DFT results

We ran PBEsol + non-self-consistent spin-orbit coupling on rescaled r2SCAN geometries on a self-supporting film (orientation (110), thickness 0.45 nm) of cubic Mo (Im-3m) (2-monolayer film, J ∥ [1-1-1], 300 K) (remark: not checked against measurements) and found that its Sharvin conductance per unit width with EF shifted by -0.2 eV is 9.97 G₀/nm, its Sharvin conductance per unit width with EF shifted by -0.1 eV is 10.4 G₀/nm, its Sharvin conductance per unit width with EF shifted by +0.1 eV is 10.7 G₀/nm and its Sharvin conductance per unit width with EF shifted by +0.2 eV is 11.0 G₀/nm.

When a self-supporting film (orientation (100), thickness 0.55 nm) of orthorhombic IrSi (Pnma) (slab of 6 atomic planes cleaved to leave Si 1.00 Å above the underlying Ir plane on each face, conduction along [001] at 300 K) is calculated with PBEsol on rescaled r2SCAN geometries (remark: not checked against measurements), the Sharvin conductance per unit width with EF shifted by -0.2 eV is 6.26 G₀/nm, the Sharvin conductance per unit width with EF shifted by -0.1 eV is 4.06 G₀/nm, the Sharvin conductance per unit width with EF shifted by +0.1 eV is 3.87 G₀/nm and the Sharvin conductance per unit width with EF shifted by +0.2 eV is 6.39 G₀/nm.

We ran DFT-r2SCAN on a free-standing 0.72 nm thick (100) film of NiAl (Pm-3m) (5 atomic layers, both faces Al-terminated, with 6.1 Cl atoms/nm² adsorbed in an ordered layer on the top face, 300 K, current along [011]) (remark: not checked against measurements) and found that its width-normalised Sharvin conductance GSh/W is 7.49 G₀/nm, its Sharvin conductance per unit area is 0.812 ×10¹⁵ S/m², its ballistic conductance per area normalized to the bulk value is 0.789 and its conductivity ratio σ/σ_bulk assuming equal, constant relaxation times is 0.858.

When a self-supporting film (orientation (0001), thickness 1.85 nm) of hexagonal WC (P-6m2) (13 atomic layers thick, W-terminated top and bottom, current in the [11-20] direction at 300 K) is calculated with DFT-r2SCAN (remark: not checked against measurements), the Sharvin conductance per unit width with EF shifted by -0.2 eV is 9.43 G₀/nm, the Sharvin conductance per unit width with EF shifted by -0.1 eV is 8.42 G₀/nm, the Sharvin conductance per unit width with EF shifted by +0.1 eV is 7.26 G₀/nm and the Sharvin conductance per unit width with EF shifted by +0.2 eV is 6.58 G₀/nm.